{"formula": "YFeNi3B", "sg": "P6/mmm, hexagonal", "xc": "PBE", "unit-cell edge length a [Å]": 5.005, "unit-cell parameter c [Å]": 6.980}
{"formula": "A7 Sb", "case": "+2% biaxial strain in the (0001) plane", "xc": "r2SCAN", "E(ε) − E(0) [meV atom⁻¹]": 7.280, "direction-averaged in-plane stress σip (positive for tension) [GPa]": 1.860}